compound  space group  system  method  remark  net spin magnetization integrated over the cell [Bohr magnetons]  maximum site-projected spin moment [Bohr magnetons]
Cs$_{2}$NaInH$_{6}$  Fm-3m  substitutional strontium on the cesium site (SrCs), on 1 of 8 sublattice sites  DFT-HSE06  doubtful  0.250  0.019